Simulation summary

When the nickel copper silicide Ni4Cu3Si (I4/mmm) is calculated with DFT (r2SCAN), the √⟨v_F²⟩ is 5.54 10⁵ m/s, the plasma energy along the a direction is 4.79 eV, the plasma frequency ωp along b is 4.79 eV and the c-axis plasma energy ħω_p is 6.43 eV.

We ran DFT (r2SCAN) on Zr4TcZn3 intermetallic (P4/mmm) and found that its √⟨v_F²⟩ is 3.66 10⁵ m/s, its plasma energy along the a direction is 3.33 eV, its plasma frequency ωp along b is 3.33 eV and its c-axis plasma energy ħω_p is 1.92 eV.

When Sc2Zn3 (I4/mmm) is calculated with DFT (r2SCAN), the √⟨v_F²⟩ is 5.14 10⁵ m/s, the plasma energy along the a direction is 4.31 eV, the plasma frequency ωp along b is 4.31 eV and the c-axis plasma energy ħω_p is 2.79 eV.

We ran DFT (r2SCAN) on Pr2Ni2Cd intermetallic (P4/mbm) and found that its √⟨v_F²⟩ is 3.97 10⁵ m/s.

When Hf4BN3 (Pm-3m) is calculated with DFT (r2SCAN), the √⟨v_F²⟩ is 7.67 10⁵ m/s, the plasma energy along the a direction is 5.73 eV, the plasma frequency ωp along b is 5.73 eV and the c-axis plasma energy ħω_p is 5.73 eV.

When kotulskite (PdTe) is calculated with DFT (r2SCAN), the √⟨v_F²⟩ is 6.35 10⁵ m/s, the plasma energy along the a direction is 5.01 eV, the plasma frequency ωp along b is 5.01 eV and the c-axis plasma energy ħω_p is 6.47 eV.

We ran DFT (r2SCAN) on ScHf2Sn (Cmcm) and found that its √⟨v_F²⟩ is 2.64 10⁵ m/s.

When the scandium copper phosphide Sc2Cu2P3 (C2/m) is calculated with DFT (r2SCAN), the √⟨v_F²⟩ is 3.48 10⁵ m/s, the plasma energy along the a direction is 1.03 eV, the plasma frequency ωp along b is 1.53 eV and the c-axis plasma energy ħω_p is 1.22 eV.

When the zirconium indium nitride Zr3InN (Cmcm) is calculated with DFT (r2SCAN), the √⟨v_F²⟩ is 4.34 10⁵ m/s, the plasma energy along the a direction is 5.02 eV, the plasma frequency ωp along b is 1.93 eV and the c-axis plasma energy ħω_p is 2.96 eV.

We ran DFT (r2SCAN) on the rhodium indium telluride Rh2InTe (P2_1/c) and found that its √⟨v_F²⟩ is 4.09 10⁵ m/s, its plasma energy along the a direction is 3.26 eV, its plasma frequency ωp along b is 2.18 eV and its c-axis plasma energy ħω_p is 1.97 eV.

When Mo2NiB2 (Immm) is calculated with DFT (r2SCAN), the √⟨v_F²⟩ is 3.57 10⁵ m/s, the plasma energy along the a direction is 3.23 eV, the plasma frequency ωp along b is 3.49 eV and the c-axis plasma energy ħω_p is 3.27 eV.

We ran DFT (r2SCAN) on ZrTaPt6 intermetallic (P6_3/mmc) and found that its √⟨v_F²⟩ is 3.14 10⁵ m/s, its plasma energy along the a direction is 2.77 eV, its plasma frequency ωp along b is 2.77 eV and its c-axis plasma energy ħω_p is 2.01 eV.

We ran DFT (r2SCAN) on ordered Zr0.25Ti0.75C (Cmmm) and found that its √⟨v_F²⟩ is 6.44 10⁵ m/s, its plasma energy along the a direction is 3.52 eV, its plasma frequency ωp along b is 3.62 eV and its c-axis plasma energy ħω_p is 3.44 eV.

We ran DFT (r2SCAN) on the zirconium phosphide ZrP2 (Pnma) and found that its √⟨v_F²⟩ is 5.21 10⁵ m/s.

When the scandium hafnium antimonide ScHfSb (I4/mmm) is calculated with DFT (r2SCAN), the √⟨v_F²⟩ is 3.33 10⁵ m/s, the plasma energy along the a direction is 3.72 eV, the plasma frequency ωp along b is 3.72 eV and the c-axis plasma energy ħω_p is 2.83 eV.

When TaN (P-62m) is calculated with DFT (r2SCAN), the √⟨v_F²⟩ is 7.48 10⁵ m/s, the plasma energy along the a direction is 3.26 eV, the plasma frequency ωp along b is 3.26 eV and the c-axis plasma energy ħω_p is 3.21 eV.

When the cobalt zinc silicide Co4ZnSi3 (R3) is calculated with DFT (r2SCAN), the √⟨v_F²⟩ is 1.92 10⁵ m/s, the plasma energy along the a direction is 1.36 eV, the plasma frequency ωp along b is 1.36 eV and the c-axis plasma energy ħω_p is 1.55 eV.

When TaAu3 intermetallic (P4/mmm) is calculated with DFT (r2SCAN), the √⟨v_F²⟩ is 7.47 10⁵ m/s, the plasma energy along the a direction is 7.16 eV, the plasma frequency ωp along b is 7.16 eV and the c-axis plasma energy ħω_p is 5.15 eV.

We ran DFT (r2SCAN) on Sc3Cu2Ga (P-3m1) and found that its √⟨v_F²⟩ is 3.66 10⁵ m/s, its plasma energy along the a direction is 3.76 eV, its plasma frequency ωp along b is 3.76 eV and its c-axis plasma energy ħω_p is 3.55 eV.

We ran DFT (r2SCAN) on AgZn3 intermetallic (P6_3/mmc) and found that its √⟨v_F²⟩ is 14.65 10⁵ m/s, its plasma energy along the a direction is 8.84 eV, its plasma frequency ωp along b is 8.84 eV and its c-axis plasma energy ħω_p is 8.86 eV.

When the magnesium copper germanide Mg2Cu3Ge (P6_3/mmc) is calculated with DFT (r2SCAN), the √⟨v_F²⟩ is 8.53 10⁵ m/s, the plasma energy along the a direction is 4.45 eV, the plasma frequency ωp along b is 4.45 eV and the c-axis plasma energy ħω_p is 6.50 eV.

We ran DFT (r2SCAN) on the tantalum silicide TaSi2 (I4/mmm) and found that its √⟨v_F²⟩ is 8.70 10⁵ m/s, its plasma energy along the a direction is 6.24 eV, its plasma frequency ωp along b is 6.24 eV and its c-axis plasma energy ħω_p is 5.10 eV.

When ZrNiSi (Pnma) is calculated with DFT (r2SCAN), the √⟨v_F²⟩ is 2.44 10⁵ m/s, the plasma energy along the a direction is 1.03 eV, the plasma frequency ωp along b is 1.31 eV and the c-axis plasma energy ħω_p is 1.22 eV.

We ran DFT (r2SCAN) on alpha-Sr2VO4 (I4/mmm) and found that its √⟨v_F²⟩ is 3.15 10⁵ m/s, its plasma energy along the a direction is 2.71 eV, its plasma frequency ωp along b is 2.71 eV and its c-axis plasma energy ħω_p is 0.39 eV.

When Ir3Au intermetallic (R-3m) is calculated with DFT (r2SCAN), the √⟨v_F²⟩ is 5.97 10⁵ m/s.

We ran DFT (r2SCAN) on TiMoTc2 (Fm-3m) and found that its √⟨v_F²⟩ is 5.83 10⁵ m/s, its plasma energy along the a direction is 4.26 eV, its plasma frequency ωp along b is 4.26 eV and its c-axis plasma energy ħω_p is 4.26 eV.

When Pt2AgCd4 intermetallic (R-3m) is calculated with DFT (r2SCAN), the √⟨v_F²⟩ is 9.64 10⁵ m/s, the plasma energy along the a direction is 6.64 eV, the plasma frequency ωp along b is 6.64 eV and the c-axis plasma energy ħω_p is 6.13 eV.

When W2B (I4/mcm) is calculated with DFT (r2SCAN), the √⟨v_F²⟩ is 5.73 10⁵ m/s, the plasma energy along the a direction is 5.87 eV, the plasma frequency ωp along b is 5.87 eV and the c-axis plasma energy ħω_p is 6.36 eV.

When NiCu2Zn (P4/mmm) is calculated with DFT (r2SCAN), the √⟨v_F²⟩ is 8.11 10⁵ m/s, the plasma energy along the a direction is 6.61 eV, the plasma frequency ωp along b is 6.61 eV and the c-axis plasma energy ħω_p is 4.53 eV.

When Zr2GaC (P63/mmc) is calculated with DFT (r2SCAN), the √⟨v_F²⟩ is 5.74 10⁵ m/s, the plasma energy along the a direction is 4.62 eV, the plasma frequency ωp along b is 4.62 eV and the c-axis plasma energy ħω_p is 1.85 eV.

When Co5Ga intermetallic (P-62m) is calculated with DFT (r2SCAN), the √⟨v_F²⟩ is 5.34 10⁵ m/s, the plasma energy along the a direction is 5.45 eV, the plasma frequency ωp along b is 5.45 eV and the c-axis plasma energy ħω_p is 5.76 eV.

We ran DFT (r2SCAN) on Pd2NbAl intermetallic (Fm-3m) and found that its √⟨v_F²⟩ is 4.29 10⁵ m/s, its plasma energy along the a direction is 4.11 eV, its plasma frequency ωp along b is 4.11 eV and its c-axis plasma energy ħω_p is 4.11 eV.